Crystal & Space group & Theory & Result \\
\hline
KLiTiO3 & Cmcm & r2SCAN & NN Ti–O separation 1.75 Å; NN Li–O separation 2.02 Å; NN K–O separation 2.73 Å \\
Ta3VRu2 & P4/mmm & r2SCAN & NN Ta–V separation 2.69 Å; NN Ta–Ru separation 2.71 Å \\
Li₂USnSe₄ & #10 & r2SCAN & NN U–Se separation 2.79 Å; NN Li–Se separation 2.83 Å; NN Sn–Se separation 2.96 Å \\
LaScGa & #62 & r2SCAN & NN Sc–Ga separation 2.84 Å; NN La–Ga separation 3.23 Å \\
Cu₂(SeH)Se & #12 & r²SCAN+rVV10 & NN H–Se separation 1.47 Å; NN Cu–Se separation 2.38 Å \\
Sc₁₂Co₅Ga & #71 & r2SCAN & d_NN(Co–Co) 2.17 Å; NN Sc–Co separation 2.51 Å; NN Sc–Ga separation 2.96 Å \\
Ba₂Ag₃Zn₄Al & #115 & r2SCAN & NN Ag–Zn separation 2.66 Å; NN Zn–Al separation 2.66 Å; NN Ba–Ag separation 3.51 Å \\
LiBi₃S₅ & #12 & r2SCAN & NN Li–S separation 2.53 Å; NN Bi–S separation 2.58 Å \\
Ta₄CoP & #124 & r2SCAN & d_NN(Co–Co) 2.48 Å; d_NN(P–P) 2.48 Å; NN Ta–Co separation 2.56 Å \\
CrPt₅Sb & #123 & r2SCAN & NN Pt–Sb separation 2.70 Å; NN Cr–Pt separation 2.77 Å \\
NaReF₈ & #129 & r2SCAN & NN Re–F separation 1.89 Å; NN Na–F separation 2.68 Å \\
PdTiO4 & Cmmm & r2SCAN & NN Ti–O separation 1.95 Å; NN Pd–O separation 1.98 Å \\
CaMg₁₄MnO₁₆ & #47 & r²SCAN+U & NN Mg–O separation 2.01 Å; NN Mn–O separation 2.07 Å; NN Ca–O separation 2.14 Å \\
Ca₂CuAuAs₂ & #187 & r2SCAN & NN Au–As separation 2.49 Å; NN Cu–As separation 2.49 Å; NN Ca–Cu separation 3.17 Å \\
Li₂VTeO₆ & #34 & r2SCAN & NN V–O separation 1.91 Å; NN Te–O separation 1.92 Å; NN Li–O separation 1.93 Å \\
YOs3O9 & P21/m & r2SCAN & NN Os–O separation 1.84 Å; NN Y–O separation 2.27 Å \\